Formula, Space group, Case, experiment, Theory, Remark, Result
tetragonal Zr4CuGa, P4/mcc, "(101) facet, t_film = 8.1 Å", -, HSEsol, -, "near-Fermi-level density of states (DOS, window half-width ≈ 0.2 eV) 0.705 states/eV per atom"
hexagonal WMoIr3Co3, P-6m2, "palladium incorporated on the cobalt sublattice, 1/9 substitution", -, r2SCAN, -, cell parameter a 5.384 angstrom; length of lattice vector c 4.283 angstrom; average distance from the impurity site to the 12 nearest atoms 2.703 angstrom; relative change in mean atomic volume 1.283 %
BaCaO2, Pnma, "(010) surface, 7.3 Å film", -, PBEsol, -, electron affinity χ 1.19 eV
monoclinic Hf2Co4Ga3, C2/m, "(010) facet, t_film = 8.6 Å", -, r2SCAN, -, "near-Fermi-level density of states (DOS, window half-width ≈ 0.2 eV) 0.384 states/eV per atom; spin polarization near the Fermi level 21.38 %; largest single-site spin moment (m_max) 1.408 μB"
tetragonal AgCd2GaSe4, I-42m, "arsenic incorporated on the selenium sublattice, 1/16 substitution", "undoped AgCd2GaSe4 (phase not stated): band gap = 1.7 eV (293 K, approximate value)", r2SCAN, -, calculated largest spacing between adjacent energy levels near the Fermi level 0.462 eV; calculated highest occupied to lowest unoccupied eigenvalue gap 0.097 eV
rhombohedral NiCuAl3, R3m, "(11-20) facet, t_film = 8.3 Å", -, r2SCAN+rVV10, -, "near-Fermi-level density of states (DOS, window half-width ≈ 0.2 eV) 0.460 states/eV per atom"
PtPd3, P-6m2, "(11-20) surface, 8.2 Å film", -, HSE06, doubtful: it includes the strain energy of another functional's geometry, surface energy γ 1.68 J m-2
tetragonal ScPd5Si, P4/mmm, "neutral interstitial scandium, 28-atom supercell, elemental reference states", -, HSE06, doubtful: it includes the strain energy of another functional's geometry, formation energy E_f -0.64 eV
rhombohedral Co7Pt6, R-3m, -, -, PBEsol, -, B0 252 GPa
ZrTi2Se6, -, "neutral vacancy on the titanium sublattice in a sheet, calculated in a cell of 27 atoms", -, HISS, doubtful, electron affinity χ 4.90 eV
monoclinic Fe17NiGa6, C2, -, -, rMS-RPBEl, -, "near-Fermi-level density of states (DOS, window half-width ≈ 0.4 eV) 0.621 states/eV per atom; spin polarization near the Fermi level -38.16 %; largest single-site spin moment (m_max) 2.485 μB"
orthorhombic Ba4AsBr5, Immm, "(100) facet, t_film = 4.9 Å", -, LDA, -, electron affinity χ 1.53 eV
cubic ScCoGa3, Pm-3m, "lithium incorporated on the gallium sublattice (14-fold site), 1/18 substitution", -, r2SCAN, -, cell parameter a 6.065 angstrom; average distance from the impurity site to the 14 nearest atoms 3.010 angstrom; relative change in mean atomic volume -0.421 %
HfTi5N5, C2/m, "Zr substituting for Ti (site 1 of 3), 20% Zr", -, OFR2, -, "near-Fermi-level density of states (DOS, window half-width ≈ 0.4 eV) 0.437 states/eV per atom"
PdAu2Al6, Immm, -, -, LDA (VWN), -, "near-Fermi-level density of states (DOS, window half-width ≈ 0.2 eV) 0.324 states/eV per atom"
VSiO3, -, "(001) film, about 10 Å thick (on the ordered crystal's own axes), with Se for the outermost O", -, PBEsol, -, "near-Fermi-level density of states (DOS, window half-width ≈ 0.2 eV) 0.332 states/eV per atom; spin polarization near the Fermi level 99.98 %; largest single-site spin moment (m_max) 2.186 μB"
orthorhombic Mg2CdHgTe4, Amm2, "iodine incorporated on the tellurium sublattice (next to 1 Cd, 1 Hg and 2 Mg), 1/16 substitution", -, PBEsol, -, substitutional energy 0.29 eV
hexagonal Nb5Si4, P63/mcm, "germanium incorporated on the silicon sublattice (8-fold site), 1/16 substitution", -, PET-OMat-S (machine-learned potential), -, substitutional energy 0.59 eV
Fe5Sn, P-3m1, "neutral Sn-on-Fe antisite (next to 8 Fe and 3 Sn), 36-atom cell", -, LDA, -, "near-Fermi-level density of states (DOS, window half-width ≈ 0.4 eV) 0.909 states/eV per atom; spin polarization near the Fermi level -17.13 %; largest single-site spin moment (m_max) 2.371 μB"
rhombohedral TaMo7, R-3m, "(10-10) facet, t_film = 6.4 Å", -, r2SCAN+D3(BJ), -, vacuum work function 4.02 eV
tetragonal iridium dioxide, P42/mnm, "neutral hydrogen interstitial, supercell size: 24 atoms, chemical potential limit: Ir-rich", -, PBEsol, -, formation energy E_f 0.10 eV
cubic Cr2Rh, Fd-3m, "vanadium incorporated on the chromium sublattice, 1/16 substitution", -, PBEsol, -, substitutional energy -0.31 eV
Ca2Sc3InO8, Cm, -, -, PBEsol, -, CBM effective mass 1.07 m_e
monoclinic TlNbOBr4, C2, "nanosheet, 1-layer slab", -, r2SCAN+rVV10, -, electron affinity χ 5.46 eV